## NbCu$_{3}$S$_{3}$Se (space group R3m)
DFT (PBEsol) results
static dielectric constant: 7.4

## cesium dichloroiodate (space group P6$_{3}$/mmc), in the unit cell of RbICl$_{2}$
DFT (PBEsol) results
static dielectric constant: 4.8

## Mg2KInS4 (space group I-42m)
DFT (PBEsol) results
static dielectric constant: 8.2

## K2Y2Se3S (space group Cm)
r2SCAN meta-GGA results
static dielectric constant: 11.4

## ordered Ba$_{0.25}$Sr$_{0.75}$ClBr (space group I4mm)
r2SCAN meta-GGA results
static dielectric constant: 7.8

## Li2LuS3SeY (space group Pm, monoclinic)
DFT (PBEsol) results
static dielectric constant: 18.5

## Ca$_{2}$RbCl$_{5}$ (space group Immm)
r2SCAN+D3(BJ) results
static dielectric constant: 7.4

## Al2SnSe (space group I-42d), +2% biaxial strain in the (110) plane
DFT (PBEsol) results
remark: doubtful
static dielectric constant: 17.3